First-principles data

formula, symmetry, system, functional, result
ScNi2Zn, P4/mmm, lattice parameters set to TiNi2Zn values, r2SCAN, average nearest-neighbor distance ⟨dNN⟩ 2.501 angstrom; ⟨d⟩ from the Sc site to its 14 NNs 2.746 angstrom
Nb2Ni3Si4, P-3m1, -, OFR2, E_f -0.3 eV/atom
Na2CN2, C2/m, +1% isotropic strain within the (001) plane, PBEsol, me* 0.72 mₑ
Na2HgMnCl6, R3, -, PBEsol, me* 0.51 mₑ